First-principles data

| Formula | Case | Method | Remark | Result |
|---|---|---|---|---|
| SiO2 layer on Si(001) | Si dangling bond (backed by three Si, a centre of the Pb family) near the interface, 0.9 Å into the Si from interface 1, total charge -1, reaction: Si-H + H in a bond of the channel → bare Si + H2 | HSE06 + transition-state theory with a kT/h prefactor | one path at one site in one model; the bonds that change differ from those named; the reactants have a lower arrangement; this method missed its lab check | lg(k_f/s⁻¹), ZPE-corrected, at 125 °C 8.9; lg(k_f/s⁻¹), ZPE-corrected, at 400 °C 10.8 |
| O vacancy near the interface of SiO2 on Si-strained Si0.75Ge0.25(110) | 0.1 Å into the Si0.75Ge0.25 from interface 1, total charge +1, reaction: Si-H-Si → Si-Si + H on a nearby anion | HSE06 + transition-state theory with a kT/h prefactor | one path at one site in one model; not checked against measurements | lg(k_f/s⁻¹), ZPE-corrected, at 125 °C -9.8; lg(k_f/s⁻¹), ZPE-corrected, at 400 °C -0.3 |
| Ge dangling bond with three Ge back-bonds in the near-interface region of Ge(001) covered by HfO2 | 0.7 Å into the Ge from interface 2, the lower (001) face of Ge against HfO2, total charge 0, reaction: Ge-H → bare Ge + H in a nearby bond | HISS + transition-state theory with a kT/h prefactor | one path at one site in one model; not checked against measurements | lg(k_f/s⁻¹), ZPE-corrected, at 125 °C -13.2; lg(k_f/s⁻¹), ZPE-corrected, at 400 °C -2.3; log10 of the ZPE-corrected reverse rate constant in s⁻¹ at 125 °C 6.0; log10 of the ZPE-corrected reverse rate constant in s⁻¹ at 400 °C 9.1 |
| gallium dangling bond back-bonded to three nitrogen atoms near the interface of HfO2 with the (0001) surface of GaN | 0.7 Å into the GaN from interface 1, the Ga face, (0001), of GaN against HfO2, total charge 0, reaction: Ga-H + HF → Ga-F + H2 | r²SCAN+rVV10 + transition-state theory with a kT/h prefactor | one path at one site in one model; not checked against measurements | lg(k_f/s⁻¹), ZPE-corrected, at 125 °C 3.9; lg(k_f/s⁻¹), ZPE-corrected, at 400 °C 7.8; log10 of the ZPE-corrected reverse rate constant in s⁻¹ at 125 °C -2.5; log10 of the ZPE-corrected reverse rate constant in s⁻¹ at 400 °C 4.0 |
| silicon dangling bond with C_2O back-bonds near the interface of a SiO2 layer on 3C-SiC(001) | 0.8 Å into the 3C-SiC from interface 1, total charge 0, reaction: Si• + H2 → Si-H + H | LC-ωPBE + transition-state theory with a kT/h prefactor | one path at one site in one model; may include a change elsewhere in the stack; the reactants have a lower arrangement; the same calculation in HSE06 missed its lab check | lg(k_f/s⁻¹), ZPE-corrected, at 125 °C 6.0; lg(k_f/s⁻¹), ZPE-corrected, at 400 °C 9.1 |
| threefold-coordinated As with a dangling bond (bonded to one Al, one Ga and one In) near the interface of Al2O3 on As-terminated (001) In0.5Ga0.5As | 1.1 Å into the In0.5Ga0.5As from interface 1, the upper As-terminated (001) face of In0.5Ga0.5As against Al2O3, total charge 0, reaction: among the atoms of As• + NH3, a step that breaks As-As and N-H and forms As-H and As-N | HISS + transition-state theory with a kT/h prefactor | one path at one site in one model; a more direct path may be much lower; an end point may not be fully relaxed; not checked against measurements | lg(k_f/s⁻¹), ZPE-corrected, at 125 °C -1.2; lg(k_f/s⁻¹), ZPE-corrected, at 400 °C 4.8; log10 of the ZPE-corrected reverse rate constant in s⁻¹ at 125 °C 6.7; log10 of the ZPE-corrected reverse rate constant in s⁻¹ at 400 °C 9.5 |
| a Si dangling bond (backed by three Si) near the interface of HfSiO4 on Si(001) | 0.5 Å into the Si from interface 2, the lower (001) face of Si against HfSiO4, total charge 0, reaction: Si-H + H2O → Si-OH + H2 | r²SCAN + transition-state theory with a kT/h prefactor | one path at one site in one model; not checked against measurements | lg(k_f/s⁻¹), ZPE-corrected, at 125 °C -1.2; lg(k_f/s⁻¹), ZPE-corrected, at 400 °C 4.8; log10 of the ZPE-corrected reverse rate constant in s⁻¹ at 125 °C -8.9; log10 of the ZPE-corrected reverse rate constant in s⁻¹ at 400 °C 0.2 |